* clean Ge(001)-2×1 at an in-plane strain of −1.5%, reaction GeH4(g) → GeH3* + H* (dissociative adsorption) at the two atoms of one dimer (bare Ge and bare Ge), slab model with a 2.48 nm² lateral cell: HSE06-D3(BJ)//r2SCAN+rVV10 (remark: not checked against measurements) binding energy before reaction (negative if bound) -0.50 eV, reaction energy from separated reactants to product -1.73 eV
* bare Ru(0001), reaction RuO4 → RuO3* + O* at a full inhibitor layer of trimethoxy(propyl)silane (bound by Si(nPr)(OMe)3 → SiC6H15O3* + ½ H2; 1.9 per nm²), 1.57 nm² cell, gas at 10 Pa: transition-state theory on rev-vdW-DF2//r2SCAN+rVV10 (remark: not checked against measurements; a structure isn't fully relaxed; from a constrained structure, not a true saddle; its electronic state is in doubt; with estimated vibrations) log10 of net reaction events per site per second at 150 °C, disregarding competing reactions 4.3, log10 of net reaction events per site per second at 250 °C, disregarding competing reactions 4.3, log10 of net reaction events per site per second at 350 °C, disregarding competing reactions 4.2
* bilayer of α-In2Se3 (fourfold side down) on α-In2Se3 (fourfold side up) midway between AcBbA BcCaB and AcBbA CaAbC stacking, strain: -2% biaxial, stacking order: bottom → top, anions: uppercase: r2SCAN+rVV10 (remark: not checked against measurements; a layer's own planes slip at some shifts, so it may keep its form only by symmetry) ΔE relative to AcBbA BcCaB stacking 17.34 meV per unit cell, interlayer gap Δz between the interfacial atomic planes 3.297 Å
* aqueous species Ni(C6H5O)(H2O)5⁺, octahedral, triplet, ligand bound by 1 phenolic O; ligand, in any protonation state: phenolate: B3LYP-D4/C-PCM with no outer waters bond length from Ni to the ligand's phenolic O 2.002 Å, d_min(Ni–OH2) 2.109 Å, max. nickel–water bond length r(Ni–Ow) 2.114 Å
* Br in place of one Ta atom 4.0 Å below the Al-terminated Al3Ta(110) surface, Br relaxes off the site: rev-vdW-DF2 Br height above the topmost atoms of the clean surface -3.74 Å, Br displacement from the ideal lattice site 0.85 Å, distance from the bromine atom to its nearest aluminum neighbor 2.50 Å, Bader effective charge of Br -1.24 e, largest host-lattice atomic displacement u_max 0.33 Å
* N_O in a stack of (010)-oriented m-HfO2 between (001)-oriented TiN electrodes with an O excess of 7.5 nm⁻², d = 1.5 Å from the electrode's outermost plane, interface 1, 1 Hf + 1 Ti coordination, 9.4×10¹³ cm^-2: LAK (remark: one site in one model) defect-induced gain in Bader electrons of the electrode -0.43, Bader partial charge of N -1.48 e
* Si-substituted Pbca HfO2 (antipolar orthorhombic), Si/(all cations) = 3.12%, fully relaxed, single Hf31SiO64 SQS: r2SCAN+rVV10 volume/cation 32.68 Å³
* MoO(NH3)Cl* dissociation to MoO(NH2)Cl* and H* on the Mo/N termination of β-Mo2N(001): optB88-vdW//rev-vdW-DF2 (remark: the same calculation in rev-vdW-DF2 missed its lab check) energy barrier for the surface reaction from the adsorbed initial state 1.15 eV
* O_i in a-In-Ga-Zn-O (In:Ga:Zn = 3:1:2), where, in charge state 0, a peroxide bond joins an O lying 1.92 Å from Ga and 1.98 Å from Zn to an O lying 2.02 and 2.09 Å from two Ga atoms: r2SCAN meta-GGA (remark: a learned potential made the glass; not checked against measurements, and a related check on crystals missed; the RPA puts such levels lower in energy; one site in one model) (0/2-) level's depth below the conduction band minimum 0.45 eV
* SiI4 on am-Al2O3 with a surface OH concentration of 7.2×10¹⁴ cm⁻², undissociated, 0.90 molecules/nm²: r2SCAN+rVV10 (remark: one small patch, and a learned potential made the glass; the surface is metastable, as it has a lower form; at best metastable, as a reacted form is lower in r2SCAN+rVV10) shortest Si-O bond length between adsorbate and surface 1.84 Å, closest H···I hydrogen-bonding contact, surface O-H as donor 2.76 Å, largest-magnitude change in I-Si bond length on adsorption (signed) 0.144 Å
* the product complex of the gas-phase ligand exchange MoOCl3 + AlH3 → MoH(O)Cl2 + AlH2Cl, doublet: ωB97X-D3(BJ) aluminum–chlorine distance for the bond that the reaction forms 2.09 Å, Mayer bond order for the aluminum–chlorine bond established in the course of the reaction 1.20
* α-cristobalite SiO2(101) with 4.9 single silanols per nm², etch step (*O)Si(CH3)3 + HF(g) + NH3(g) → *OH + NH3(g) + SiF(CH3)3(g) (HF breaking the last Si-O back bond, with NH3 as the proton's relay), 1.63 nm² cell: rev-vdW-DF2//r2SCAN+rVV10 (remark: r2SCAN+rVV10 missed its lab check on barriers; a higher saddle may lie on the way; a lower path may exist; other bonds change too; the saddle covers only a later part of the step) intrinsic activation barrier (referenced to the adsorbed reactants) 1.26 eV, transition state energy ETS referenced to the free reactants -0.30 eV, overall energy barrier (largest increase from any state to a subsequent one, including desorption) 1.53 eV
* gas-phase reaction HfCpCl3 + Si(NH2)3 → HfCpCl2 + SiCl(NH2)3, second reactant: a molecular model of a K centre, which is a threefold Si with an unpaired electron; surface modeled: silicon nitride: transition-state theory with Eckart tunneling on ωB97M-V//ωB97X-D3(BJ) (remark: not checked against measurements; another of the model's groups binds in the highest saddle, which may lie too low; a far lower saddle may exist; overstated, as the saddle lies below the reactants; strong spin-orbit coupling is left out) log10 of the high-pressure-limit rate constant (cm³ molecule⁻¹ s⁻¹) at 100 °C -15.4, log10 of the high-pressure-limit rate constant (cm³ molecule⁻¹ s⁻¹) at 200 °C -15.7, log10 of the high-pressure-limit rate constant (cm³ molecule⁻¹ s⁻¹) at 300 °C -16.0, log10 of the high-pressure-limit rate constant (cm³ molecule⁻¹ s⁻¹) at 400 °C -16.1
* antipolar o-ZrO2 (100) film (Pbca, freestanding, 8 cation layers thick), indices in the a, b, c = 10.1, 5.3, 5.1 Å setting, adsorbate-free: PBEsol on r2SCAN+rVV10 geometries (remark: not checked against measurements) surface energy per unit area (mean of both faces) 1.7 J/m², ΔE vs. bulk monoclinic (P21/c) 401.4 meV per cation, energy of the parent bulk crystal relative to the bulk monoclinic (P21/c) phase 41.0 meV per cation, unsigned vacuum potential jump ΔV_vac between opposite faces 0.00 eV
* m-hafnium oxide, oxygen monovacancy paired with a titanium-on-hafnium substitution, charge -1, spin 1/2, on the O site with 3 Hf at a mean 2.08 Å, about C1 symmetry, nucleus: Hf with 7 O at 2.05 to 2.24 Å, 3.55 Å from the atom with the most spin: DD-PBE0 on HSE06 geometries (remark: hardly checked against measurements for such a metal; the isotropic part lacks core polarization) ¹⁷⁷Hf Fermi contact hyperfine interaction 7.14 MHz, ¹⁷⁷Hf anisotropic hyperfine parameter b (A∥ = a + 2b) -0.26 MHz
* Cu(111) with an adatom, reaction CuCl(PMe3)* → CuCl(PMe3)(g) at the added Cu atom (originally bonded to 3 Cu), 1.37 nm² cell: rev-vdW-DF2//r2SCAN+rVV10 (remark: not checked against measurements) energy to desorb the etch product 1.66 eV
* bare Mo(110), reaction Ru(tmm)(CO)3 → C7H5O3Ru* + H* (by C-H scission; Ru(tmm)(CO)3 = tricarbonyl(trimethylenemethane)ruthenium) at a full inhibitor layer of acetylacetone (enol) (bound by Hacac → C5H7O2* + ½ H2; 3.3 per nm²), less one molecule per cell,, 1.54 nm² cell: r2SCAN+rVV10 TS bond length of the reacting C–H pair 1.44 Å, TS bond length of the reacting H–Mo pair 1.77 Å, TS bond length of the reacting C–Mo pair 2.27 Å
* ZnInGaO4 (R3m), Ce on In's site: DD-RSH-CAM (remark: a further charge may be stable; not checked against measurements) most positive stable charge state 1 e, lowest stable charge state q 0.00 e
* aniline adsorbed on bare Si0.5Ge0.5(100), with buckled dimers (p(2×2)), undissociated, 0.82 molecules/nm²: r2SCAN+rVV10 (remark: one random arrangement of the alloy) adsorbate charge state from Bader charge analysis (net charge, electron gain negative) -0.02 e, vacuum level shift upon adsorption -0.95 eV
* CH3Br_ad → CH3_ad + Br_ad on TiSi2(021) (C49 phase, Si termination, axes b > c > a): harmonic transition-state theory on r2SCAN+rVV10//rev-vdW-DF2 (remark: the same calculation in rev-vdW-DF2 missed its lab check on barriers) log10 k_fwd (s⁻¹) at 200 °C 6.7, log10 k_fwd (s⁻¹) at 300 °C 7.9, log10 k_fwd (s⁻¹) at 400 °C 8.7, log10(k_rev/s⁻¹) at 300 °C, per site at unit coverages -13.4, log10 of the fraction of gas-phase collisions with the surface that lead to reaction at 300 °C -4.4
* substitutional vanadium on an ruthenium site in a-Ru50Ta50, mean of the per-site values: PBEsol on r2SCAN geometries (remark: not checked against measurements; a learned potential made the glass; only 1 site gave a value; sites were chosen for an easy hop of the host's atom) energy gained on bringing a Ru vacancy from far away to a neighbouring site -0.25 eV, barrier to jump into a neighbouring Ru vacancy 0.85 eV
* GaN in the NaCl (B1) structure with 6.25% zirconium on the metal sites and compensating metal vacancies on 2.08% of them, fully relaxed, single Ga44Zr3N48 SQS: r2SCAN meta-GGA (remark: the same calculation in r2SCAN+rVV10 missed its lab check) relative energy with respect to the wurtzite phase 772.8 meV per formula unit
* Ir3Lu5 (P63/mcm), after r2SCAN structural relaxation: DFT (PBEsol) Sharvin conductance per unit area through the (0001) plane 0.261 ×10¹⁵ S/m², Sharvin conductance per unit area through the (10-10) plane 0.263 ×10¹⁵ S/m², Sharvin conductance per unit area through the (11-20) plane 0.263 ×10¹⁵ S/m², Sharvin conductance per unit area through the (10-11) plane 0.278 ×10¹⁵ S/m²
* cyclo[C(O)CCHCH2CCHCHCH2]_ads → cyclo[CCCH2CHCHCCH2CH]_ads + O_ads at the rhodium (211) surface: r2SCAN+rVV10//rev-vdW-DF2 (remark: the same calculation in rev-vdW-DF2 missed its lab check; the slab's lower magnetic state isn't used) energy barrier for the surface reaction from the adsorbed initial state 0.83 eV
* the gas-phase dissociative electron attachment e⁻ + SnF → Sn⁻ + F: CCSD(T)//ωB97X-D3(BJ) (remark: not checked against measurements) thermochemical threshold at 0 K 3.66 eV
* gas-phase electron-impact dissociative ionization e + In(NCO)3 → In(NCO)2⁺ + NCO + 2e: ωB97M-V//ωB97X-D3(BJ) (remark: not checked against measurements) thermochemical threshold at 0 K 11.62 eV
* Mo3Al (Pm-3n), randomly placed interstitial O atoms, 6.2 per 100 lattice sites: DFT (PBEsol) smallest nearest-neighbour separation between oxygen atoms 2.34 Å, d_min(O–Al) 1.73 Å, d_min(O–Mo) 1.96 Å, smallest nearest-neighbour separation between aluminum atoms 3.81 Å, d_min(Al–Mo) 2.51 Å, smallest nearest-neighbour separation between molybdenum atoms 2.34 Å
* aqueous Si–O hydrolysis (cluster: Si(OH)F2-OSiH3, model for: SiO2, reagent: H2O, assisting species: H3PO4), 3 added explicit waters, c(etchant) = 1 mol/L, along the associative path: PBE0-D3(BJ)/SMD//B3LYP-D4 (remark: this method missed its lab check; the change with temperature is unreliable) decadic logarithm of the Eyring–Polanyi rate per bond in s⁻¹ at 80 °C with etchant at 1 mol dm⁻³ 2.7, decadic logarithm of the Eyring–Polanyi rate per bond in s⁻¹ at 160 °C with etchant at 1 mol dm⁻³ 2.5
* aqueous Si–O hydrolysis (cluster: Si(OSiH3)2Cl-OSiH3, model for: SiO2, reagent: H2O, assisting species: H3PO4), 3 added explicit waters, c(etchant) = 1 mol/L, along the associative path: LC-ωPBE-D3(BJ)/SMD//B3LYP-D4 (remark: this method missed its lab check; in ωB97M-V/SMD it lies below a neighboring minimum, so is no barrier from that side) free energy at 25 °C of the third activated complex (2 hydrogen transfers) with the separated reactants taken as zero 57.5 kJ mol⁻¹, G(TS4) − G(separated reactants) for Si-O cleavage at 25 °C 57.2 kJ mol⁻¹
* antimony replacing a dangling-bond silicon atom back-bonded to three silicon atoms close to the Si(001)–HfO2 interface, at a depth of 0.7 Å in Si, measured from interface 2 between its lower (001) face and HfO2: r2SCAN meta-GGA (remark: one site in one model; not checked against measurements) passivation reaction energy (negative if exothermic) exchanging atoms with rhombohedral Sb and Si (Fermi level at mid-gap of Si) -0.78 eV
* gas-phase reaction [Pb(OMe)2]2 → 2 Pb(OMe)2: PBE0-D3(BJ) (remark: not checked against measurements) 298 K dissociation enthalpy 166.4 kJ mol⁻¹, reaction entropy at a temperature of 298 K and a pressure of 1 bar 196 J/(mol K)
* boron adatom on the (111) surface of iridium: rev-vdW-DF2 sum of net atomic Bader charges over the adsorbate 0.39 e, adsorbate-induced work function change, one adsorbate per 1.03 nm² -0.02 eV, highest-frequency harmonic mode of the adsorbate 603 cm-1